DFT results

## Mg₄Cd₄S₄Te₃Se (space group No. 139)
PET-MAD-S 1.6 (machine-learned potential) results
remark: doubtful: the cell and its end members may not have kept one structure
mixing energy relative to MgCdSSe and MgCdSTe in the P4/mmm structure: 7.108 meV per atom